1. In3NiLa4 (Pmm2, #25): PBEsol+DMFT maximum long-time d-shell magnetic moment in the paramagnetic phase 0.066 Bohr magnetons, maximum instantaneous local moment of a d shell 1.011 Bohr magnetons, effective mass enhancement 1.041
2. Ti4N2PSe (P-6m2, #187): PBEsol+DMFT maximum long-time d-shell magnetic moment in the paramagnetic phase 0.111 Bohr magnetons, maximum instantaneous local moment of a d shell 1.548 Bohr magnetons, effective mass enhancement 1.190
3. TiW3Si8 (P4/mmm, #123): PBEsol+DMFT maximum long-time d-shell magnetic moment in the paramagnetic phase 0.120 Bohr magnetons, maximum instantaneous local moment of a d shell 1.647 Bohr magnetons, effective mass enhancement 1.059
4. CoTa5 (P2/m, #10): PBEsol+DMFT maximum long-time d-shell magnetic moment in the paramagnetic phase 0.521 Bohr magnetons, maximum instantaneous local moment of a d shell 1.552 Bohr magnetons, effective mass enhancement 1.439